Formula  System  Method  Remark  Result
pristine Cu(100)  ordered monolayer of the alkyne C10H18 (R-C≡CH → RCC* + ½ H2, R = octyl), molecules packed at 5.26 per nm², 2 to a cell  optB88-vdW on rev-vdW-DF2 geometries  not checked against measurements  reaction energy per molecule relative to the uncoated surface and gas-phase molecules (negative = favorable) -1.79 eV
pristine W(110)  ordered monolayer of the amine C18H39N (R-NH2 → RNH2*, R = octadecyl), molecules packed at 4.72 per nm², 1 to a cell  rev-vdW-DF2  not checked against measurements  reaction energy per molecule relative to the uncoated surface and gas-phase molecules (negative = favorable) -2.58 eV; energy change per unit area on reaction of the gas with the uncoated surface (negative if energy is released) -12.2 eV/nm²; work function of the bare surface 5.07 eV
pristine (0001) face of the α polymorph of Al2O3  ordered monolayer of the phosphonic acid C12H27O3P (R-PO(OH)2 → RPO3H* + H*, R = dodecyl, H* on a surface anion), molecules packed at 5.11 per nm², 1 to a cell  BEEF-vdW on rev-vdW-DF2 geometries  not checked against measurements; protons moved, so the layer isn't quite the equation's product; includes a rearrangement of the surface  reaction energy per molecule relative to the uncoated surface and gas-phase molecules (negative = favorable) -3.35 eV
bare rutile TiO2(110)  ordered monolayer of the phosphonic acid C12H27O3P (R-PO(OH)2 → RPO3H* + H*, R = dodecyl, H* on a surface anion), molecules packed at 3.49 per nm², 2 to a cell  optB88-vdW on rev-vdW-DF2 geometries  not checked against measurements; sensitive to the slab's thickness; protons moved, so the layer isn't quite the equation's product  reaction energy per molecule relative to the uncoated surface and gas-phase molecules (negative = favorable) -3.85 eV
bare monoclinic HfO2(001)  ordered monolayer of the sulfonic acid C8H18O3S (R-SO3H → RSO3* + H*, R = octyl, H* on a surface anion), 3.79 molecules per nm², 1 per cell  r²SCAN+rVV10 on rev-vdW-DF2 geometries  not checked against measurements  reaction energy per molecule relative to the uncoated surface and gas-phase molecules (negative = favorable) -3.80 eV
pristine Mo(110)  ordered monolayer of the amine C4H11N (R-NH2 → RNH2*, R = butyl), molecules packed at 3.58 per nm², 1 to a cell  optB88-vdW on rev-vdW-DF2 geometries  not checked against measurements  reaction energy per molecule relative to the uncoated surface and gas-phase molecules (negative = favorable) -1.51 eV
pristine Co(0001)  ordered monolayer of the thiol C12H23F3S (R-SH → RS* + ½ H2, R = 12,12,12-trifluorododecyl), molecules packed at 4.76 per nm², 1 to a cell  optB88-vdW on rev-vdW-DF2 geometries  not checked against measurements  reaction energy per molecule relative to the uncoated surface and gas-phase molecules (negative = favorable) -3.05 eV
bare monoclinic ZrO2(-111)  ordered monolayer of the sulfonic acid C8H18O3S (R-SO3H → RSO3* + H*, R = octyl, H* on a surface anion), 2.25 molecules per nm², 1 per cell  rev-vdW-DF2  not checked against measurements  reaction energy per molecule relative to the uncoated surface and gas-phase molecules (negative = favorable) -3.52 eV; energy change per unit area on reaction of the gas with the uncoated surface (negative if energy is released) -7.9 eV/nm²
bare Ru(0001)  ordered monolayer of the thiol C6H6S (R-SH → RS* + ½ H2, R = phenyl), 4.54 molecules per nm², 2 per cell  BEEF-vdW on rev-vdW-DF2 geometries  not checked against measurements  reaction energy per molecule relative to the uncoated surface and gas-phase molecules (negative = favorable) -1.91 eV; work function of the bare surface 5.23 eV
pristine Ag(111)  ordered monolayer of the thiol C8H18S (R-SH → RS* + ½ H2, R = octyl), molecules packed at 4.63 per nm², 1 to a cell  BEEF-vdW on rev-vdW-DF2 geometries  not checked against measurements; without the metal adatoms that real thiolates bind  reaction energy per molecule relative to the uncoated surface and gas-phase molecules (negative = favorable) -0.84 eV
bare wurtzite ZnO(10-10)  ordered monolayer of the thiol C10H5F17S (R-SH → RS* + H*, R = 1H,1H,2H,2H-perfluorodecyl, H* on a surface anion), molecules packed at 2.98 per nm², 1 to a cell  BEEF-vdW on rev-vdW-DF2 geometries  not checked against measurements  reaction energy per molecule relative to the uncoated surface and gas-phase molecules (negative = favorable) -2.60 eV
bare TiN(100)  ordered monolayer of the phosphonic acid C8H19O3P (R-PO(OH)2 → RPO3* + H2, R = octyl), 3.74 molecules per nm², 1 per cell  optB88-vdW on rev-vdW-DF2 geometries  not checked against measurements  reaction energy per molecule relative to the uncoated surface and gas-phase molecules (negative = favorable) -3.78 eV